Compound	Space group	Case	Functional	Result	experiment
Mg3Zn5S8	Pm	+1% biaxial strain in the (100) plane	PET-OMAD-S (machine-learned potential)	elastic strain energy 1.380 meV/atom; average in-plane stress (tensile positive) 1.085 GPa	-
calcite-type zinc carbonate	-	(0001)-plane biaxial strain: +1.5%	GGA-PBEsol	lowest zone-center optical phonon frequency (negative if imaginary) 144.4 cm-1; mean high-frequency relative permittivity 3.498; long-wavelength refractive index n∞ averaged over polarisation directions 1.870; double refraction (ne − no) -0.270	unstrained ZnCO3 (R-3c): refractive index 1.7; unstrained ZnCO3 (smithsonite, R-3c): size of the birefringence 0.23 (at 589 nm)